DFT results

Task: estimate the PBE0-D3(BJ)/SMD//B3LYP-D4 result for the aqueous cleavage of the Si-Si bond of Si(OH)-Si across the dimer of a nine-atom cage cut from Si(100) and capped with H (a cluster model of silicon) by water (pure water, 3 explicit water molecules added, direct reaction, no adduct formed) (remark: this method missed its lab check).
Answer: free energy of the pre-reaction complex with respect to the isolated reactants at 25 °C 5.4 kJ/mol, ΔG(TS1) vs. separated reactants (Si-O forms, Si-Si breaks, H transfer, 25 °C) 71.8 kJ/mol, G(intermediate) − G(separated reactants) at 25 °C (bond broken, new group on the center) 56.7 kJ/mol, Gibbs free energy of TS2 (2 H transfers) relative to the separated reactants at 25 °C 59.3 kJ/mol and Gibbs energy ΔG of the post-reactive complex relative to the reactants at infinite separation (25 °C) -58.9 kJ/mol

Task: estimate the r2SCAN+rVV10 result for a surface Co atom (bonded to 9 Co, and to O of the adsorbate; level with the adsorbate-free surface's top heavy atom; one of 2 alike) beside reacted MoOCl4 (split into Cl2MoO (on Co) and 2 × Cl (on Co)) on bare Co(0001) (coverage 1.19 per nm²) (remark: other products may be lower).
Answer: d_min(Co–Co) 2.41 angstrom, longest Co–Co bond 2.66 angstrom and r(Co_surf–O_ads) 2.05 angstrom

Task: estimate the HSE06 result for palladium incorporated on the aluminum sublattice in w-aluminum nitride (remark: a charge may not be stable).
Answer: highest stable charge state 2 e

Q: What does r2SCAN molecular dynamics give for one impact of a neutral 8 eV He atom on bare W(100) (incident along the normal, on a line that passes 1.65 Å from W at the top and 1.80 Å from W at the top, slab at 0 K, depths below the host's highest atom, negative above it) (remark: one trajectory, not a mean)?
A: The slab kinetic energy at 22.4 fs is 0.21 eV, the slab kinetic energy at 28.7 fs is 0.53 eV, the slab kinetic energy at 33 fs is 0.57 eV, the slab kinetic energy at 36.7 fs is 0.55 eV, the slab kinetic energy at 43.8 fs is 0.45 eV and the slab kinetic energy at 47.3 fs is 0.39 eV.

Task: estimate the HSE06 on r2SCAN geometries result for an O atom (bonded to 2 In, 1 Ga and 1 Zn; 2.87 Å from the defect) at interstitial H (charge +1; as a hydroxyl; nearest metals Zn at 2.2 Å, In at 2.6 Å, Ga at 2.7 Å, In at 2.8 Å and Ga at 2.9 Å) in glassy InGaZnO4 (remark: such values missed their lab check; a learned potential made the glass).
Answer: ¹⁷O quadrupole coupling constant (C_Q) -1.83 MHz

Q: What does r2SCAN with spin–orbit coupling + Boltzmann transport with a constant mean free path give for SrSnP [P4/nmm] (r2SCAN structure) (remark: not checked against measurements; without dispersion, so weakly bound layers or chains may lie too far apart)?
A: The relative resistivity change in a transverse magnetic field (orbital effect, averaged over three axes, B times mean free path of 100 T nm) is 0.55 %, the relative resistivity change in a transverse magnetic field (orbital effect, averaged over three axes, B times mean free path of 1000 T nm) is 18 %, the orbital Δρ∥/ρ0 averaged over three axes at Bℓ = 100 T·nm is 0.12 % and the orbital Δρ∥/ρ0 averaged over three axes at Bℓ = 1000 T·nm is 4.0 %.

Task: estimate the HSE06 result for Fe on Ga's site in β-Ga2O3 [C2/m] (charge 0, spin 5/2, on the Ga site with 6 O at a mean 2.00 Å, about Cs symmetry, nucleus: Ga with 6 O at 1.94 to 2.07 Å, 3.05 Å from the atom with the most spin, mean of 2 alike) (remark: the isotropic part lacks core polarization).
Answer: gallium-69 hyperfine parameter along the principal axis of weakest coupling 2.69 MHz, middle principal value of A(⁶⁹Ga) by magnitude 2.98 MHz and ⁶⁹Ga principal hyperfine coupling constant (largest in magnitude) 4.97 MHz

Q: What does transition-state theory on HSE06-D3(BJ)//r2SCAN+rVV10 with a ωB97M-V cluster correction give for the reaction Si2H6(g) → Si2H5* + H* (dissociative adsorption) at the two atoms of one dimer (bare Si and bare Si) on otherwise H-covered Si(001)-2×1 (2.36 nm² cell) (remark: r2SCAN+rVV10 missed its lab check on barriers)?
A: The log10 of the reaction rate per free site in s⁻¹ from the gas at 1 Torr and 400 °C is 3.3, the log10 of the reaction rate per free site in s⁻¹ from the gas at 1 Torr and 600 °C is 2.9, the log10 of the reaction rate per free site in s⁻¹ from the gas at 1 Torr and 800 °C is 2.8, the log10 of the reaction rate per free site in s⁻¹ from the gas at 1 Torr and 1000 °C is 2.7, the log10 of the rate coefficient in s⁻¹ for crossing the barrier out of the adsorbed state at 400 °C is 10.3 and the log10 of the rate coefficient in s⁻¹ for crossing the barrier out of the adsorbed state at 600 °C is 10.8.

Task: estimate the ωB97M-V//ωB97X-D3(BJ) result for the gas-phase dissociative electron attachment e⁻ + AuMe(CNMe) → AuMe⁻ + CNMe (CNMe: methyl isocyanide) (remark: not checked against measurements).
Answer: 0 K thermochemical limit for the reaction 1.25 eV

Task: estimate the a collision-limit estimate on ωB97M(2)//PBE0-D3(BJ) with Lindemann falloff result for the gas-phase reaction Ru2Cl4(CO)6 → Ru2Cl4(CO)5 + CO (remark: not checked against measurements).
Answer: log10 of an upper bound on the rate constant in s⁻¹ at 300 °C, in 100 Pa of N2 6.8

Q: What does LAK on r2SCAN geometries give for arsenic-doped 4H-SiC (P6_3mc) containing 1.0×10²¹ cm⁻³ of substitutional As_Si (2.08% of that sublattice) (neutral dopant in a periodic supercell, quasi-cubic site with 4 C neighbors, undoped r2SCAN lattice parameters, 3m site symmetry, without SOC) (remark: not checked against measurements; another form is close in energy, and other methods may prefer it)?
A: The Fermi level position above the CBM (pristine host, same electron density, compensating jellium) is 0.326 eV.

Task: estimate the r2SCAN result for Ce-doped polar orthorhombic ZrO2 (Pca2₁) with Ce on 6.25% of cation sites ((111) film, -1% biaxial strain, Zr30Ce2O64 SQS cell, homogeneous polarization switching with polar and spacer layers interchanged) (remark: not checked against measurements).
Answer: polarization reversal barrier 29.0 meV per formula unit, energy of the switched state referenced to the as-built state, dopants staying on the same sites 0.0 meV per formula unit and Ps along c (ΔP/2) 50.5 μC/cm²

Task: estimate the rev-vdW-DF2 result for interstitial Se inside the layer in free-standing monolayer WSe2 (2H) under 2% biaxial compression.
Answer: equilibrium charge state at midgap 0.00 e

Task: estimate the optB88-vdW//rev-vdW-DF2 result for the reaction RuF4* → RuF3* + F* on Ru(0001) (remark: this method puts whole depositions too far uphill).
Answer: ΔEr (each adsorbed species calculated separately) -0.41 eV

Q: What does harmonic transition-state theory on optB88-vdW//rev-vdW-DF2 give for the step NH3* + I* → NH2* + HI* on the Ru/Si-terminated (110) facet of RuSi in the CsCl structure (remark: the same calculation in rev-vdW-DF2 missed its lab check on barriers)?
A: The log10(kf/s⁻¹) at 200 °C, per site at unit coverages is -5.9, the log10(kf/s⁻¹) at 300 °C, per site at unit coverages is -2.8, the log10(kf/s⁻¹) at 400 °C, per site at unit coverages is -0.6 and the log10 of the backward rate constant in site⁻¹ s⁻¹ at 300 °C and unit coverages is 11.0.

Task: estimate the ωB97M-V/SMD//B3LYP-D4 result for the rupture of the Si–N linkage of Si(NH2)2F–NHSiH3 (a molecular model of silicon nitride) on reaction with the F⁻ ion in water (3 additional explicit water molecules, 1 M etchant, associative mechanism) (remark: this method missed its lab check).
Answer: free energy of the pre-reaction complex with respect to the isolated reactants at 25 °C 25.1 kJ/mol, Gibbs free energy of the first transition state (Si-O bond formation and H transfer) relative to the separated reactants at 25 °C 71.7 kJ/mol, Gibbs free energy of the first intermediate (adduct) relative to the separated reactants at 25 °C 53.1 kJ/mol, Gibbs free energy of TS2 (2 H transfers) relative to the separated reactants at 25 °C 65.2 kJ/mol, Gibbs free energy change from the separated reactants to the second intermediate, an adduct, at 25 °C -2.4 kJ/mol and Gibbs energy ΔG of transition state 3 (silicon–fluorine bond formation) at 25 °C with respect to the reactants at infinite separation 63.0 kJ/mol

Q: What does HSE06 on r2SCAN+rVV10 geometries give for TiO2 in the rutile structure ((101)-oriented film under -1% biaxial strain, space group P21/c) (remark: not checked against measurements)?
A: The calculated Eg is 3.42 eV.

Q: What does ωB97X-D3(BJ) give for gaseous RhI(CO)2⁻ (doublet, anion of: dicarbonyliodorhodium)?
A: The distance between the rhodium and iodine atoms is 2.664 angstrom, the center-to-ligand Rh-C separation is 1.850 angstrom, the C–Rh–C valence angle is 94 °, the minimum C-Rh-I angle is 127 ° and the ∠(C–Rh–I)_max is 139 °.

Q: What does HSE06 give for Mg3FeAl9Si5 [P-62m] (r2SCAN structure)?
A: The average carrier speed at the Fermi level is 6.07 ×10⁵ m/s.

Task: estimate the r2SCAN result for the complex formed by the hydrogen interstitial and tin incorporated on the hafnium sublattice in monoclinic hafnium oxide (charge +1, atom: Sn with 7 O at 2.02 to 2.35 Å, part of the defect).
Answer: net Bader charge on Sn in the ground state 2.56 e

Q: What does ωB97M-V//ωB97X-D3(BJ) give for the pre-reactive complex for HfI4 + Si(OH)(NH2)3 → Hf(OSi(NH2)3)I3 + HI (gas phase) (singlet; second reactant: a molecular model of a silanol on nitride; surface modeled: silicon nitride) (remark: not checked against measurements)?
A: The enthalpy minus the summed enthalpies of the isolated reactants, all at 298 K is -143.1 kJ/mol.

Task: estimate the r2SCAN + T-matrix result for a substitutional tellurium dopant in cubic diamond (carbon) (off-site Te, q = -1, total spin moment 1 μB) (remark: not checked against measurements; leaves out scattering by the defect's spin or reorientation).
Answer: ν_res for phonon scattering 5.5 THz

Q: What does r2SCAN give for interstitial O in amorphous In-Ga oxide (In:Ga = 1:5) (remark: a learned potential made the glass; not checked against measurements, and a related check on crystals missed)?
A: The std. dev. of the charge-state transition level ε(0/-2) over sites is 0.21 eV and the site-to-site standard deviation of the charge transition level ε(0/-2) relative to the VBM is 0.24 eV.

Q: What does r2SCAN give for a near-interface Si dangling bond with Si-Ge, Si-O and Si-Si back bonds in the stack of SiO2 on Si0.5Ge0.5(001) biaxially strained to match Si (0.7 Å into the Si0.5Ge0.5 from interface 2, total charge 0, reaction: Si• + H2 → Si-H + H) (remark: one path at one site in one model; the released atom ends up bonded, not free; only H's modes are counted; the same calculation in HSE06 missed its lab check)?
A: The ZPE correction to Ea,fwd with ordinary hydrogen (protium) is -0.123 eV, the ΔE_ZPE‡ (forward, D) is -0.087 eV, the zero-point shift of the backward barrier, protium is -0.143 eV, the ΔZPE‡_rev (D) is -0.101 eV, the reaction-energy shift from zero-point motion for ¹H is 0.020 eV and the zero-point energy correction to the reaction energy, with deuterium is 0.014 eV.